Computed values

An O atom (bonded to 4 In at 2.10 to 2.55 Å) in amorphous In-Ga-Zn-O (In:Ga:Zn = 5:1:3) (melt-quench model no. 5, without defects) was studied in LAK on r²SCAN geometries (remark: such values missed their lab check; a learned potential made the glass), where its quadrupole coupling C_Q of ¹⁷O equals 3.60 MHz.
An O atom (bonded to 1 In, 1 Ga and 2 Zn; 2.99 Å from the defect) at an O vacancy (charge 0; the missing O was bonded to 1 In and 3 Zn; nearest metals In at 1.4 Å, Zn at 1.9 Å, Zn at 2.0 Å, Zn at 2.2 Å and Zn at 3.2 Å) in amorphous In-Ga-Zn oxide (In:Ga:Zn = 2:1:3) was studied in HSE06 on r²SCAN geometries (remark: such values missed their lab check; a learned potential made the glass), where its quadrupole coupling C_Q of ¹⁷O equals -1.97 MHz.
An O atom (neighbours Ga at 1.82 Å (which has 4 O), Zn at 2.04 Å (4 O), In at 2.20 Å (6 O), In at 2.64 Å (5 O); 2.39 Å from the defect) at interstitial H (charge -1; as H on metal; nearest metals Zn at 1.9 Å, In at 1.9 Å, In at 2.1 Å, In at 3.1 Å and In at 3.2 Å) in amorphous In-Ga-Zn oxide (In:Ga:Zn = 3:1:1) was studied in LAK on r²SCAN geometries (remark: such values missed their lab check; a learned potential made the glass; usually not the lowest form at this charge; includes a lasting rearrangement of the glass; the sign means little, as η is near 1), where its quadrupole coupling C_Q of ¹⁷O equals 1.76 MHz and its field-gradient asymmetry η equals 0.99.
Within LAK on r²SCAN geometries, an O atom (bonded to 2 Ga and 1 Zn at 1.85 to 1.96 Å) in amorphous gallium-zinc oxide (5:1 Ga:Zn) (melt-quench model no. 4, without defects) (remark: such values missed their lab check; a learned potential made the glass) is found to have a quadrupole coupling C_Q of ¹⁷O of -3.92 MHz.
Within LAK on r²SCAN geometries, an O atom (bonded to 2 In and 2 Zn; 3.30 Å from the defect) at interstitial H (charge +1; as a hydroxyl; nearest metals In at 2.5 Å, Zn at 2.5 Å, Zn at 2.5 Å, Ga at 2.8 Å and Zn at 3.1 Å) in InGaZnO₄ with an amorphous structure (remark: such values missed their lab check; a learned potential made the glass) is found to have a quadrupole coupling C_Q of ¹⁷O of 2.98 MHz.
Within DFT (r2SCAN), an O atom (bonded to 3 In and 1 Zn; 3.63 Å from the defect) at an O vacancy holding two H (charge +2; as one H on metal and a hydroxyl; the missing O was bonded to 2 In and 1 Ga; nearest metals Ga at 1.8 Å, In at 2.0 Å, In at 2.3 Å, In at 3.2 Å and In at 3.5 Å) in amorphous In-Ga-Zn oxide (In:Ga:Zn = 10:1:1) (remark: such values missed their lab check; a learned potential made the glass) is found to have a quadrupole coupling C_Q of ¹⁷O of -4.18 MHz and a field-gradient asymmetry η of 0.41.
Within HSE06 on r²SCAN geometries, an O atom (neighbours Ga at 1.86 Å (which has 4 O), Ga at 1.88 Å (4 O), Ga at 1.96 Å (5 O); 2.95 Å from the defect) at an O vacancy holding one H (charge -1; as H on metal; the missing O was bonded to 3 Ga; nearest metals Ga at 1.9 Å, Ga at 2.1 Å, Ga at 2.4 Å, Ga at 2.7 Å and Ga at 3.4 Å) in amorphous indium-gallium oxide (1:2 In:Ga) (remark: such values missed their lab check; a learned potential made the glass; it may ionize in a larger cell; metals trap two of the electrons, and in HSE06 such forms are almost never as stable as charge +1) is found to have a quadrupole coupling C_Q of ¹⁷O of 6.45 MHz and a field-gradient asymmetry η of 0.63.
An O atom (bonded to 1 In and 3 Ga at 1.88 to 2.39 Å) in amorphous In-Ga-Zn oxide (In:Ga:Zn = 1:3:2) (defect-free, quenched sample 8) was studied in LAK on r²SCAN geometries (remark: such values missed their lab check; a learned potential made the glass), where its quadrupole coupling C_Q of ¹⁷O equals 3.00 MHz.
An O atom (bonded to 4 Zn; 3.13 Å from the defect) at an O vacancy (charge +2; the missing O was bonded to 1 In and 2 Zn; nearest metals In at 2.1 Å, Zn at 2.3 Å, Zn at 2.4 Å, Zn at 3.1 Å and Zn at 3.1 Å) in amorphous indium-zinc oxide (1:5 In:Zn) was studied in LAK on r²SCAN geometries (remark: such values missed their lab check; a learned potential made the glass), where its quadrupole coupling C_Q of ¹⁷O equals -2.87 MHz.
An O atom (bonded to 2 In and 2 Ga; 3.03 Å from the defect) at interstitial H (charge -1; as a hydroxyl; nearest metals Ga at 2.3 Å, Ga at 2.3 Å, Ga at 2.7 Å, In at 2.8 Å and In at 2.9 Å) in amorphous In-Ga-Zn-O (In:Ga:Zn = 2:3:1) was studied in HSE06 on r²SCAN geometries (remark: such values missed their lab check; a learned potential made the glass; metals trap two of the electrons, and in HSE06 such forms are almost never as stable as charge +1), where its quadrupole coupling C_Q of ¹⁷O equals -1.92 MHz.
Within r²SCAN with semicore states, an O atom (bonded to 2 In and 1 Ga at 1.86 to 2.10 Å) in amorphous In-Ga-Zn-O (In:Ga:Zn = 1:4:1) (melt-quench model no. 8, without defects) (remark: such values missed their lab check; a learned potential made the glass) is found to have a quadrupole coupling C_Q of ¹⁷O of 6.54 MHz.
Within r²SCAN with semicore states, an O atom (bonded to 2 Ga and 2 Zn at 1.88 to 2.11 Å) in amorphous gallium-zinc oxide (2:1 Ga:Zn) (melt-quench model no. 6, without defects) (remark: such values missed their lab check; a learned potential made the glass) is found to have a quadrupole coupling C_Q of ¹⁷O of 2.11 MHz.
An O atom (bonded to 1 Ga and 2 Zn at 1.82 to 1.97 Å) in amorphous Ga-Zn oxide (Ga:Zn = 1:2) (defect-free, quenched sample 6) was studied in LAK on r²SCAN geometries (remark: such values missed their lab check; a learned potential made the glass), where its quadrupole coupling C_Q of ¹⁷O equals 3.53 MHz.
Within HSE06 on r²SCAN geometries, an O atom (bonded to 1 Ga and 3 Zn; 2.74 Å from the defect) at interstitial H (charge -1; as H on metal; nearest metals Zn at 1.6 Å, Zn at 1.8 Å, Zn at 2.7 Å, Zn at 3.0 Å and Ga at 3.1 Å) in amorphous In-Ga-Zn-O (In:Ga:Zn = 1:1:4) (remark: such values missed their lab check; a learned potential made the glass; usually not the lowest form at this charge) is found to have a quadrupole coupling C_Q of ¹⁷O of -2.91 MHz.
Within LAK on r²SCAN geometries, an O atom (of a hydroxyl; neighbours Zn at 1.97 Å (which has 5 O), In at 2.18 Å (5 O); H at 0.974 Å; 0.97 Å from the defect) at interstitial H (charge -1; as a hydroxyl; nearest metals Zn at 2.5 Å, In at 2.6 Å, In at 2.6 Å, In at 2.7 Å and In at 3.1 Å) in amorphous In-Zn oxide (In:Zn = 5:1) (remark: such values missed their lab check; a learned potential made the glass; it may ionize in a larger cell; metals trap two of the electrons, and in HSE06 such forms are almost never as stable as charge +1; includes a lasting rearrangement of the glass; the sign means little, as η is near 1) is found to have a quadrupole coupling C_Q of ¹⁷O of 5.81 MHz and a field-gradient asymmetry η of 0.98.
An O atom (bonded to 3 Ga; 3.03 Å from the defect) at interstitial H (charge -1; as H on metal; nearest metals Ga at 1.5 Å, Ga at 2.5 Å, Ga at 2.8 Å, Ga at 3.0 Å and Ga at 3.2 Å) in amorphous Ga2O3 was studied in DFT (r2SCAN) (remark: such values missed their lab check; a learned potential made the glass; usually not the lowest form at this charge; includes a lasting rearrangement of the glass), where its quadrupole coupling C_Q of ¹⁷O equals 6.52 MHz and its field-gradient asymmetry η equals 0.44.